Simulation summary

Within r²SCAN, a Ge dangling bond (backed by three Ge) near the interface of GeO2 on Ge(001) (1.5 Å into the Ge from interface 2, total charge +1, reaction: Ge-H + H in a bond of the channel → bare Ge + H2) (remark: one path at one site in one model; an end point may not be fully relaxed; not checked against measurements) is found to have a relative energy of the initial configuration (zero: isolated neutral dangling bond + gaseous H₂ + hole at the top of the Ge valence band) of 0.41 eV.